crystal, symmetry, case, theory, remark, result
"aqueous-phase rupture of the Si–O linkage in Si(OSiH₃)(OH)F-OSiH₃, a cluster mimicking SiO₂, by OH⁻ in the presence of N(CH₃)₄⁺", -, "reactants plus 3 explicit H2O, preformed etchant complex conc. 1 M, associative mechanism", LC-ωPBE-D3(BJ)/SMD//B3LYP-D4, this method missed its lab check, "free energy of the pre-reaction complex with respect to the isolated reactants at 25 °C -34.2 kJ/mol; Gibbs free energy of the first transition state (Si-O bond formation and 2 H transfers) relative to the separated reactants at 25 °C 28.4 kJ/mol; G_rel of the intermediate (adduct, 25 °C, separated reactants as reference) -27.5 kJ/mol; Gibbs free energy of TS2 (Si–O bond cleavage) relative to the separated reactants at 25 °C 6.3 kJ/mol; ΔG(separated reactants → product complex) at 25 °C -30.3 kJ/mol"
hafnium oxide, No. 29, "O self-interstitial complexed with a Si-for-Hf substitution, charge +1, spin 1/2, about C1 symmetry, nucleus: O with 1 Si at 1.89 Å and 2 Hf at 2.09 to 2.17 Å, 2.39 Å from the atom with the most spin", PBEsol on HSE06 geometries, the electron may be partly the host's own, isotropic hyperfine parameter a for ¹⁷O -3.93 MHz; ¹⁷O anisotropic hfi parameter (A∥ − a)/2 -10.5 MHz; CQ(¹⁷O) -3.00 MHz; net spin within the atom's Voronoi cell 0.065 electrons
reaction Al(iPr-amd)(C2H5)2* → Al(iPr-amd)(C2H5)* + C2H5* on Al/Cu-terminated η2-CuAl(001) (axes b < c < a), -, "iPr-amd: N,N'-diisopropylacetamidinate", rev-vdW-DF2, this method puts whole depositions too far uphill, "surface reaction energy ΔE, each adsorbate in its own cell -1.22 eV"
low-k OSG Si-C scission by OH⁻(aq) with N(CH₃)₄⁺(aq) (cluster model Si(OSiH₃)₂(OH)-CH₃), -, "reactants plus 3 explicit H2O, preformed etchant complex conc. 1 M, associative mechanism", ωB97M-V/C-PCM//B3LYP-D4, "this method missed its lab check; B3LYP-D4 and ωB97M-V disagree, so the saddle may be misplaced", "Gibbs free energy barrier at 25 °C (largest rise from the reactants or any preceding minimum) 133.4 kJ/mol; log₁₀(k_TST/s⁻¹) per bond (25 °C, [preassociated etchant] = 1 M) -10.6"